## excess fluorine atom in a-Ti$_{47}$N$_{33}$O$_{20}$, saddle point that sets the percolation threshold energy in one cell, nearby Ti at 1.94, 1.97 and 2.01 Å, not ZPE-corrected
r2SCAN meta-GGA results
remark: not checked against measurements; the glass itself settled at a saddle, which makes this unsure; for H in metallic glasses such barriers are mostly above the measured ones; a learned potential made the glass
per-atom permeation barrier relative to gaseous F$_{2}$: -2.06 eV

## BiSbTe$_{3}$ in P2/m, no. 10, tungsten interstitial, alloy with ordered site occupancies
r2SCAN+rVV10 with HSE06 band edges results
remark: an unsure finite-size correction; a lower state may be missing; unreliable, as a larger cell changes the relaxation energy greatly; this method missed its lab check on levels
Franck-Condon shift d$_{FC}$ for capture of an electron by a center of charge +1: 0.14 eV

## gaseous GeF4(SMe2), name: (dimethyl sulfide)tetrafluorogermanium
binary-encounter-Bethe (BEB) theory on G0W0 levels//ωB97X-D3(BJ) results
remark: not checked against measurements
Maxwellian electron-impact ionization rate coefficient at T$_{e}$ = 2 eV: 1.3e-16 m³/s
Maxwellian electron-impact ionization rate coefficient at T$_{e}$ = 3 eV: 1.5e-15 m³/s
Maxwellian electron-impact ionization rate coefficient at T$_{e}$ = 5 eV: 1.3e-14 m³/s
Maxwellian electron-impact ionization rate coefficient at T$_{e}$ = 10 eV: 8.6e-14 m³/s

## amorphous In-Ga-Zn oxide (In:Ga:Zn = 3:2:1), Zn atom (bonded to 4 O at 1.93 to 2.20 Å), defect-free, quenched sample 5
HSE06 on r2SCAN geometries results
remark: such values missed their lab check; a learned potential made the glass
C_Q(⁶⁷Zn): -27.3 MHz

## a-HfO$_{2}$ surface prepared with 6.7 OH per nm² and then dosed to an uptake of 1.7 HCl per nm², cell area 1.20 nm²
r2SCAN+rVV10 results
remark: a rebuilt layer, which a real surface needn't reach; one patch of a glass that a learned potential made
mean Bader charge of added H bonded to 1 O: 0.61 e
⟨d(H–O)⟩ for added H bonded to 1 O: 0.976 angstrom

## slab of Ge(111) whose top-layer atoms are each capped with one Br, etch step (*Ge)2GeBr2 → the surface without it + GeBr2(g) (GeBr2 leaving; once the site has reacted with 1 HBr), in-plane cell area of 1.25 nm²
r2SCAN+rVV10 results
remark: includes the strain of a crowded layer
Ge-Ge distance at the transition state (a bond that the reaction breaks, shorter of two): 2.97 Å
Ge-Ge distance at the transition state (a bond that the reaction breaks, longer of two): 2.99 Å

## hexagonal Laves phase YOs$_{2}$, J ⟂ [0001] within the (11-20) surface plane, single crystal, Fuchs-Sondheimer-type diffuse surfaces with p = 0
PBEsol + a Boltzmann size-effect model results
remark: not checked against measurements; its bulk resistivity comes from a calculation that missed its lab check; the phonons aren't converged; the lattice has imaginary phonons at 295 K in one or more functionals; the mean free path is too short for Boltzmann transport to be reliable
thin-film resistivity at 295 K and 5 nm thickness: 99.7 μΩ cm
thin-film resistivity at 295 K and 10 nm thickness: 92.7 μΩ cm
thin-film resistivity at 295 K and 20 nm thickness: 89.4 μΩ cm

## gaseous InH3(NCMe), name: (acetonitrile)trihydridoindium
binary-encounter-Bethe (BEB) theory on Hartree-Fock orbitals with an ωB97M-V threshold results
remark: this method missed its lab check
peak value of the total electron ionisation cross-section Q$_{ion}$: 11.4 Å²

## a-InGaZnO (In:Ga:Zn = 1:4:1), O atom (bonded to 2 Ga and 1 Zn; to 3 Ga and 1 Zn without the defect; 3.37 Å from the defect) at an O vacancy holding one H (charge -1; as H on metal; the missing O was bonded to 1 In, 2 Ga and 1 Zn; nearest metals Ga at 1.7 Å, Zn at 2.1 Å, In at 2.3 Å, Ga at 2.6 Å and Ga at 3.4 Å)
r2SCAN meta-GGA results
remark: not checked against measurements; a learned potential made the glass; metals trap two of the electrons, and in HSE06 such forms are almost never as stable as charge +1; includes a lasting rearrangement of the glass; without the cell's charged background, about 0.2 eV higher per unit of positive charge; with the core hole its sign may differ
O 1s XPS binding energy shift (initial-state approximation) referenced to the mean of all O sites in the defect-free film: -0.73 eV
ΔE$_{B}$(O 1s, initial state) with respect to the same site in the defect-free cell: -0.58 eV

## molybdenite (MoS$_{2}$) in P6$_{3}$/mmc, no. 194, defect pair of a carbon-for-sulfur substitution and a sulfur vacancy defect, 2H polytype, at the measured lattice, charge 0, C3v symmetry, atom: the defect's C, with 3 Mo as neighbours
r2SCAN meta-GGA results
on-site IFC along the stiffest principal axis (rest of the lattice fixed): 22.6 eV/Å²
second-largest eigenvalue of the single-atom Hessian (all other atoms frozen): 22.3 eV/Å²
smallest eigenvalue of the on-site force-constant matrix with all other atoms held fixed: 10.1 eV/Å²

## Mg$_{3}$CdTe$_{4}$ in P-43m, no. 215, zirconium-for-cadmium substitution, alloy with ordered site occupancies
r2SCAN+rVV10 results
nearest-neighbour distance d$_{NN}$ of Zr (neighbour: Te), charge 0: 2.90 angstrom
distance of the Zr atom from the lattice site, charge 0: 0.00 angstrom

## alpha-Al2O3 in R-3c, interstitial Ta, in its lowest form at each charge
DD-r2SCAN results
remark: not checked against measurements
relaxation volume in charge state +3 with the Fermi level at the valence band maximum: 25.1 Å3
relaxation volume in charge state +3 with the Fermi level at the conduction band minimum: 49.3 Å3
change in formation energy per unit tensile biaxial strain in the (001) plane for charge state +3 with the Fermi level at the valence band maximum: -324 meV/%
first derivative of the defect formation energy with respect to tensile strain, [100] uniaxial stress, q = +3, Fermi level pinned at the top of the valence band: -114 meV/%